When the (100) surface plane of Zr2Ga3 [Fdd2, No. 43] (top layer ZrGa, then Ga) is calculated with r2SCAN, the outward relaxation of surface Ga atoms relative to the slab center is 0.01 Å and the outward relaxation of surface Zr atoms relative to the slab center is -0.15 Å. We ran r2SCAN+rVV10 on the (001) surface plane of ThBi2 [P4/nmm, No. 129] (top layer Bi, then Th) and found that its outward relaxation of surface Bi atoms relative to the slab center is 0.04 Å. We ran r2SCAN on the (10-11) surface plane of B6P [R-3m, No. 166] (top layer P, then B) and found that its outward relaxation of surface P atoms relative to the slab center is 0.09 Å. When the (10-12) surface plane of LaGaTeO6 [P-31c, No. 163] (top layer 2 O, then 2 O and GaTe) is calculated with r2SCAN, the outward relaxation of surface O atoms relative to the slab center is -0.03 Å. When the (110) surface plane of MnAlCrO4 [Imma, No. 74] (top layer half a plane of Mn, then 2 O) is calculated with r2SCAN+U, the outward relaxation of surface Mn atoms relative to the slab center is -0.61 Å. When the (110) surface plane of Rb2SnAs2 [Ibam, No. 72] (top layer Rb, then As) is calculated with r2SCAN+rVV10, the outward relaxation of surface Rb atoms relative to the slab center is -0.16 Å. We ran r2SCAN on the (101) surface plane of beta-BaZn2P2 (top layer P, then Zn) and found that its outward relaxation of surface P atoms relative to the slab center is -0.03 Å. When the (101) surface of SrPd2As2 [I4/mmm] (ending in half a plane of Sr over Pd) is calculated with r2SCAN, the outward relaxation of surface Sr atoms relative to the slab center is -0.27 Å.